Calculated properties

Compound & Case & Functional & Remark & Harmonic wavenumber of the band's lowest mode [cm-1] & Harmonic wavenumber of the band's highest mode [cm-1] \\
\hline
(101)-oriented alpha-cristobalite SiO$_2$ with 4.9 Q3 Si-OH surface sites per nm² & band of the rock of CH3 bonded to N (mixed with the C-C stretch of CH bonded to two C and Hf; the 2nd highest in wavenumber of 3 such; 3 modes per cell) at the reacting site after the step O-H* + HfCp(NMe2)3 → O-Hf(C5H5)(NMe2)2* + HNMe2, lateral cell size 1.6 nm² & r2SCAN+rVV10 & such values missed their lab check in r2SCAN+rVV10; the product may have lower forms & 1147 & 1160 \\
otherwise H-terminated Si(110) & band of the bend of SiH bonded to three Si (4 modes per cell) at the reacting site before the step AsH3(g) → AsH2* + H* (at two bonded surface atoms (bare Si and bare Si)), lateral cell size 1.3 nm² & r2SCAN+rVV10 & - & 617 & 636 \\
β-Si$_3$N$_4$(0001) with no adsorbed species & band of the wag of CH2 bonded to C and N (2 modes per cell) at the reacting site after the step Hf(NEtMe)4 → Hf(NEtMe)3* + NEtMe*, lateral cell size 1.5 nm² & r2SCAN+rVV10 & such values missed their lab check in r2SCAN+rVV10; the product may have lower forms & 1355 & 1384 \\